[MACE-MPA-0 (machine-learned potential)] Mn2Si5 (P4/mmm): bulk modulus K = 149 GPa
[PET-OMat-S (machine-learned potential)] Pd4Se3S5 (R3): bulk modulus K = 86 GPa
[ADP (force field)] fcc Zr: bulk modulus K = 125 GPa; vs experimental value: Zr (P63/mmc): bulk modulus = 89.8 GPa
[PET-OMat-S (machine-learned potential)] Au₂PdIn (No. 47): bulk modulus K = 123 GPa
[PET-OMAD-S (machine-learned potential)] Zn₇SSe₆ (No. 44): bulk modulus K = 64 GPa
[GFN1-xTB (tight binding)] PtMoSe₄ (No. 10) (remark: doubtful: it relaxed to a cell whose proportions differ from the given one's by over 8%): bulk modulus K = 41 GPa
[SevenNet-l3i5 (machine-learned potential)] K2TaNbS6 (P4/mmm): bulk modulus K = 75 GPa
[SevenNet-l3i5 (machine-learned potential)] Ba2Si (Fm-3m): bulk modulus K = 24 GPa
[SevenNet-0 (machine-learned potential)] ScGa₃N₄ (No. 221): bulk modulus K = 222 GPa
[PBE] Cu: bulk modulus K = 140 GPa; vs experimental value: bulk modulus = 137 GPa (300 K)
[PBE] Pd: bulk modulus K = 169 GPa; vs experimental value: bulk modulus = 193.1 GPa (fcc, 298 K, derived from single-crystal elastic constants)
[rigid-ion Morse (force field)] MgZnSn₂O₆ (No. 146): bulk modulus K = 149 GPa